First-principles data

Within optB88-vdW//r2SCAN+rVV10, diethylzinc adsorbed on a full inhibitor layer of aniline (bound by aniline → C6H6N* + ½ H2; 2.6 per nm²), less one molecule per cell, on bare molybdenum(110) (surface cell area 1.54 nm²) (remark: not checked against measurements) is found to have a molecular adsorption energy, E(surface + molecule) − E(surface) − E(molecule) of -1.62 eV.

MoO2Cl2 adsorbed on a full inhibitor layer of aniline (bound by aniline + OH* → C6H6N* + H2O; 2.7 per nm²), less one molecule per cell, on amorphous TiO2 with 4.1 OH per 100 Å² of surface (surface cell area 1.46 nm²) was studied in r2SCAN+rVV10 (remark: not checked against measurements; one patch of a glass that a learned potential made), where its molecular adsorption energy, E(surface + molecule) − E(surface) − E(molecule) equals -1.45 eV.

Within rev-vdW-DF2//r2SCAN+rVV10, Mo(CO)6 adsorbed on a full inhibitor layer of (dimethylamino)trimethylsilane (bound by SiMe3(NMe2) + H* → SiC3H9* + C2H7N; 2.7 per nm²) on amorphous Al2O3 with 7.2 OH per 100 Å² of surface (surface cell area 1.11 nm²) (remark: not checked against measurements; one patch of a glass that a learned potential made; the slab has a lower form) is found to have a molecular adsorption energy, E(surface + molecule) − E(surface) − E(molecule) of -0.53 eV.

Within ωB97M-V//r2SCAN+rVV10, bis(acetylacetonato)dicarbonylruthenium adsorbed on a full inhibitor layer of (dimethylamino)trimethylsilane (bound by SiMe3(NMe2) + H* → SiC3H9* + C2H7N; 0.7 per nm²) on amorphous SiO2 with a methylated surface, used as a model of SiOCH, having 2.8 Si-CH3 and 1.4 OH per square nanometer (surface cell area 1.45 nm²) (remark: not checked against measurements; one patch of a glass that a learned potential made; the slab may have a lower form) is found to have a molecular adsorption energy, E(surface + molecule) − E(surface) − E(molecule) of -1.05 eV.

Within r2SCAN+rVV10, tricarbonyl(1,3-cyclohexadiene)ruthenium adsorbed on a full inhibitor layer of aniline (bound by aniline → C6H6N* + ½ H2; 1.9 per nm²), less one molecule per cell, on bare ruthenium(0001) (surface cell area 1.57 nm²) (remark: not checked against measurements) is found to have a molecular adsorption energy, E(surface + molecule) − E(surface) − E(molecule) of -4.49 eV.

Within optB88-vdW//r2SCAN+rVV10, 1,2-ethanedithiol adsorbed on clean (100) surface of TiN (surface cell area 1.16 nm²) (remark: not checked against measurements; its electronic state is in doubt) is found to have a molecular adsorption energy, E(surface + molecule) − E(surface) − E(molecule) of -1.21 eV.

Within optB88-vdW//r2SCAN+rVV10, tetrakis(dimethylamido)hafnium adsorbed on a full inhibitor layer of bis(dimethylamino)dimethylsilane (bound by SiMe2(NMe2)2 + 2 H* → SiC4H13N* + C2H7N; 2.0 per nm²), less one molecule per cell, on amorphous WO3 surface bearing 4.1 OH groups per square nanometer, a model of the native oxide on W metal (surface cell area 1.46 nm²) (remark: not checked against measurements; one patch of a glass that a learned potential made) is found to have a molecular adsorption energy, E(surface + molecule) − E(surface) − E(molecule) of -1.21 eV.

SiHCl3 adsorbed on amorphous Si2N2O surface terminated with 1.7 NH2, 3.4 OH and 3.4 NH groups per nm² (surface cell area 1.18 nm²) was studied in optB88-vdW//r2SCAN+rVV10 (remark: not checked against measurements; includes a surface proton's move; one patch of a glass that a learned potential made; the slab has a lower form), where its molecular adsorption energy, E(surface + molecule) − E(surface) − E(molecule) equals -0.60 eV.

Within ωB97M-V//r2SCAN+rVV10, isopropoxodimethylaluminium adsorbed on amorphous HfO2 with 6.7 OH per 100 Å² of surface (surface cell area 1.19 nm²) (remark: not checked against measurements; includes a rearrangement of the surface; one patch of a glass that a learned potential made) is found to have a molecular adsorption energy, E(surface + molecule) − E(surface) − E(molecule) of -2.90 eV.

Within RPBE//r2SCAN+rVV10, iodoethane adsorbed on bare tungsten(110) (surface cell area 1.13 nm²) (remark: not checked against measurements) is found to have a molecular adsorption energy, E(surface + molecule) − E(surface) − E(molecule) of -0.48 eV.

Within rev-vdW-DF2//r2SCAN+rVV10, bis(cyclopentadienyl)cobalt adsorbed on a full inhibitor layer of acetic acid (bound by AcOH → C2H3O2* + ½ H2; 6.7 per nm²), less one molecule per cell, on bare copper(111) (surface cell area 1.48 nm²) (remark: not checked against measurements) is found to have a molecular adsorption energy, E(surface + molecule) − E(surface) − E(molecule) of -0.70 eV.

Within RPBE//r2SCAN+rVV10, H2O adsorbed on a full inhibitor layer of bis(dimethylamino)dimethylsilane (bound by SiMe2(NMe2)2 → SiC6H17N2* + ½ H2; 0.7 per nm²) on bare cobalt(0001) (surface cell area 1.47 nm²) (remark: r2SCAN+rVV10 missed its lab check on layers' densities and losses) is found to have a molecular adsorption energy, E(surface + molecule) − E(surface) − E(molecule) of 0.02 eV.

Within rev-vdW-DF2//r2SCAN+rVV10, HfCl4 adsorbed on AlN(0001) with 3/4 ML NH2 and 1/4 ML NH3 on the top-layer Al atoms (surface cell area 1.00 nm²) (remark: not checked against measurements; the polar slab has an unscreened field) is found to have a molecular adsorption energy, E(surface + molecule) − E(surface) − E(molecule) of -1.34 eV.

Within optB88-vdW//r2SCAN+rVV10, aniline adsorbed on wurtzite-structure (B4) CoO(0001) with 5.7 bridging OH per nm², standing in for the native oxide of cobalt (surface cell area 1.40 nm²) (remark: not checked against measurements; includes a rearrangement of the surface; this method nearly closes the oxide's gap) is found to have a molecular adsorption energy, E(surface + molecule) − E(surface) − E(molecule) of -1.58 eV.

Within ωB97M-V//r2SCAN+rVV10, tricarbonyl(trimethylenemethane)ruthenium adsorbed on a full inhibitor layer of benzenethiol (bound by PhSH + NH2* → C6H5S* + NH3; 3.4 per nm²), less one molecule per cell, on a-Si3N4 surface bearing 4.3 NH2 groups and 4.3 NH groups per nm² (surface cell area 1.16 nm²) (remark: not checked against measurements; one patch of a glass that a learned potential made; the slab has a lower form) is found to have a molecular adsorption energy, E(surface + molecule) − E(surface) − E(molecule) of -0.61 eV.

Within optB88-vdW//r2SCAN+rVV10, MoO2Cl2 adsorbed on clean (100) surface of TiC (surface cell area 1.21 nm²) (remark: not checked against measurements) is found to have a molecular adsorption energy, E(surface + molecule) − E(surface) − E(molecule) of -3.39 eV.

Within optB88-vdW//r2SCAN+rVV10, PCl3 adsorbed on Ge(100) (2×1) reconstructed surface with every dimer atom capped by one H (surface cell area 1.28 nm²) (remark: not checked against measurements) is found to have a molecular adsorption energy, E(surface + molecule) − E(surface) − E(molecule) of -0.41 eV.

Tris(acetylacetonato)ruthenium adsorbed on amorphous MoO3 with an OH density of 4.1 nm⁻², as a model of native Mo oxide (surface cell area 1.46 nm²) was studied in optB88-vdW//r2SCAN+rVV10 (remark: not checked against measurements; an electron probably moves on adsorption; one patch of a glass that a learned potential made; the adsorbed molecule is an ion), where its molecular adsorption energy, E(surface + molecule) − E(surface) − E(molecule) equals -2.00 eV.

SiHCl3 adsorbed on Si(100) (2×1) reconstructed surface with every dimer atom capped by one Cl (surface cell area 1.18 nm²) was studied in r2SCAN+rVV10 (remark: not checked against measurements), where its molecular adsorption energy, E(surface + molecule) − E(surface) − E(molecule) equals -0.27 eV.